Calculated properties

[HSE06] non-crystalline Y40O60, As_Y defect, average over sites (remark: this method missed its lab check; a learned potential made the glass): ε_vert(+1→+2) − E_VBM = 0.50 eV, unrelaxed charge transition level, energy below E_CBM, +1 → +2 in the +1 geometry = 4.66 eV, ε_vert(+1→0) − E_VBM = 3.56 eV, unrelaxed charge transition level, energy below E_CBM, +1 → 0 in the +1 geometry = 1.60 eV, ε_vert(-1→0) − E_VBM = 1.52 eV, unrelaxed charge transition level, energy below E_CBM, -1 → 0 in the -1 geometry = 3.63 eV
[HSE06] amorphous Sc2O3, Zr on Sc's site, mean over sites (remark: this method missed its lab check; a learned potential made the glass; only 2 of 6 sites gave a value): ε_vert(+1→0) − E_VBM = 5.54 eV, unrelaxed charge transition level, energy below E_CBM, +1 → 0 in the +1 geometry = 0.01 eV